Simulation summary

We ran transition-state theory on HSE06//r2SCAN+rVV10 with r2SCAN+rVV10's prefactor on a single Co adatom on bare GaAs(110) (remark: the same calculation in r2SCAN+rVV10 missed its lab check on barriers; it lies within the top layers, so is no ordinary adatom; assumes that the spin changes freely along the path) and found that its rate per path of hopping in the easiest direction (25 °C) is 8.1e+08 s⁻¹, its rate per path of hopping in the easiest direction (100 °C) is 4.3e+09 s⁻¹, its rate per path of hopping in the easiest direction (250 °C) is 2.9e+10 s⁻¹ and its rate per path of hopping in the easiest direction (400 °C) is 8.5e+10 s⁻¹. We ran transition-state theory on RPBE with r2SCAN+rVV10's prefactor on a single O adatom on the Al(111) surface (remark: the same calculation in r2SCAN+rVV10 missed its lab check on barriers) and found that its rate per path of hopping in the easiest direction (25 °C) is 4.7 s⁻¹, its rate per path of hopping in the easiest direction (100 °C) is 1400 s⁻¹, its rate per path of hopping in the easiest direction (250 °C) is 900000 s⁻¹ and its rate per path of hopping in the easiest direction (400 °C) is 3.3e+07 s⁻¹. When one Ir adatom on Si(111):F (one F on each surface Si) is calculated with transition-state theory on HSE06//r2SCAN+rVV10 with r2SCAN+rVV10's prefactor (remark: the same calculation in r2SCAN+rVV10 missed its lab check on barriers; it lies within the top layers, so is no ordinary adatom; may depend on the cell and k-mesh; an idealized termination), the rate per path of hopping in the easiest direction (25 °C) is 8.4e-22 s⁻¹, the rate per path of hopping in the easiest direction (100 °C) is 4.2e-15 s⁻¹, the rate per path of hopping in the easiest direction (250 °C) is 1.8e-07 s⁻¹ and the rate per path of hopping in the easiest direction (400 °C) is 0.0031 s⁻¹. When a single Cu adatom on monolayer WSe2 is calculated with transition-state theory on HSE06//r2SCAN+rVV10 with r2SCAN+rVV10's prefactor (remark: the same calculation in r2SCAN+rVV10 missed its lab check on barriers; only a scale, as the barrier is under 3 kT), the rate per path of hopping in the easiest direction (100 °C) is 3.3e+11 s⁻¹, the rate per path of hopping in the easiest direction (250 °C) is 7.3e+11 s⁻¹ and the rate per path of hopping in the easiest direction (400 °C) is 1.1e+12 s⁻¹.